Simulation summary

We ran SCAN on HfTiIr2Si4 (Pm, monoclinic) (-2% axial strain in the [010] direction) and found that its calculated band gap is 0.00 eV.
When BiSe2 (C2/m, monoclinic) is calculated with SCAN, the calculated band gap is 0.73 eV.
We ran PBE0@PBE on Si2GeO6 (C222, orthorhombic) and found that its calculated band gap is 7.34 eV.
We ran PBE on HfZrO4 (Pc, monoclinic) (+1% (100) biaxial strain) and found that its calculated band gap is 3.87 eV.